Calculated properties

Formula; Space group; System; Functional; Remark; Result
alpha-GeTe; R3m; interstitial Na; HSE06 hybrid DFT; this charge state isn't settled; shortest Na–Te bond length, q = -1 2.81 Å
trigonal Te; P3121; Na_i defect; DD-RSH-CAM; -; shortest Na–Te bond length, q = +1 2.95 Å